Compound & Case & Functional & Remark & Result \\
\hline
gas-phase cleavage of the parent ion S(O)H$_{2}$⁺ into the fragment ion S(O)H⁺ and atomic H & - & ωB97M-V//ωB97X-D3(BJ) & not checked against measurements & fragmentation energy at 0 K 2.37 eV \\
bare Ru(0001) slab & bis(cyclopentadienyl)ruthenium adsorbed on a full inhibitor layer of 3-hexyne (bound by hexyne → C6H9* + ½ H2; 3.2 per nm²), less one molecule per cell,, 1.57 nm² cell & r²SCAN+rVV10 & - & shortest distance from the molecule's Ru to an inhibitor's H 3.11 Å; h(Ru) of the precursor above the uppermost heavy atom of the unperturbed layer 2.3 Å; net charge of the adsorbed molecule by Bader charge analysis 0.00 e \\